Calculated properties

cubic Ag₃S₄TlZr [P-43m, #215] by DFT-r2SCAN -> atomic volume 27 A^3/atom
monoclinic tin oxalate (SnC₂O₄) [C2/c, #15] by r2SCAN+rVV10 -> atomic volume 13 A^3/atom
W2NiPt [Pmm2], at 2 GPa by DFT-HSE06 -> atomic volume 14 A^3/atom
Zn2HgTe3 [P1] by PET-OMat-S (machine-learned potential) -> atomic volume 29 A^3/atom